Simulation summary

formula & case & method & remark & anharmonic wavenumber estimated from a Morse potential [cm⁻¹] \\
\hline
hydroxylated (001)-oriented monoclinic HfO$_2$ surface with 7.6 × 10¹⁴ bridging OH/cm² & band of the O-H stretch of hydrogen-bonded OH bonded to two Hf (one mode per cell) at the reacting site before the step O-H* + O-MoO2Cl* → (O)2MoO2* + HCl (earlier: MoO2Cl2 binds at O-H and loses Cl as HCl), cell covering 1.1 square nanometres & r²SCAN+rVV10 & such values missed their lab check in r2SCAN+rVV10; rough for a hydrogen-bonded group & 2708 \\